Calculated properties

## low-density amorphous InGaZnO4 (5.24 g/cm³), In atom (bonded to 6 O at 2.05 to 2.42 Å), defect-free quenched configuration #5
r2SCAN results
remark: such values missed their lab check, which had only other elements; a learned potential made the glass
quadrupole coupling C_Q of ¹¹⁵In: -270 MHz
field-gradient asymmetry η: 0.63